DFT results

Within HSE, iridium(III) iodide (IrI3) [C2/m] is found to have a directionally averaged hole effective mass (harmonic mean) of 1.554 mₑ.
Sc3Lu5C6 [P1] was studied in AM05, where its directionally averaged hole effective mass (harmonic mean) equals 0.160 mₑ.